Computed values

Task: estimate the DFT-r2SCAN result for a Co dopant on an In site (CoIn) in bixbyite In₂O₃ (Ia3̄) (S6-symmetric In site, neutral).
Answer: minimum principal value of the onsite force-constant tensor Φ_ii of the cobalt atom 20.1 eV/Å², Co self-force constant in the principal direction of intermediate stiffness 21.3 eV/Å² and maximum principal value of the onsite force-constant tensor Φ_ii of the cobalt atom 21.3 eV/Å²